First-principles data

Compound	Method	ΔE vs. initial structure [eV]
Si: silicon with 3 Si and 1 H added, in charge state +1, structure 81523a	PBEsol	0.73